We ran transition-state theory on r²SCAN+rVV10 (no better than guessing on published processes) on the initial uptake of (1-ethyl-1,4-cyclohexadiene)(ethylbenzene)ruthenium after the inhibitor ethanol (100 Pa; a full layer wherever it stays) on bare TiN(100) substrate compared with an amorphous Si3N4 substrate exposing 4.3 NH2 and 4.3 NH sites per nm² (p_precursor = 10 Pa) (remark: this method missed its lab check on sticking probabilities; first steps on ideal surfaces, not a film's selectivity; one patch of a glass that a learned potential made; the slab has a lower form; this approach missed its lab check on selectivity; uptake on Si3N4 is rough; uptake on TiN(100) may be too low) and found that its orders of magnitude in uptake-rate ratio, TiN(100) over Si3N4, at 250 °C is -41.8 and its orders of magnitude in uptake-rate ratio, TiN(100) over Si3N4, at 350 °C is -35.5.